{"formula": "clean Ru(0001) surface", "case": "reaction HfCp(NMe2)3 → C11H22HfN3* + H* (by C-H scission; HfCp(NMe2)3 = (cyclopentadienyl)tris(dimethylamido)hafnium), in-plane cell area 1.01 nm²", "xc": "RPBE//r2SCAN+rVV10", "remark": "not checked against measurements", "reaction energy (from the separated reactants to the adsorbed products) [eV]": 0.64}